Calculated properties

La2PdIrMg4 (Amm2) by PET-OMAD-S (machine-learned potential) -> atomic volume 22.8 A^3/atom
Cd<sub>2</sub>SiSeS<sub>3</sub> (P1, no. 1) by MGGAC (remark: doubtful) -> directional harmonic mean hole mass ⟨1/m<sub>h</sub>*⟩⁻¹ 0.826 m0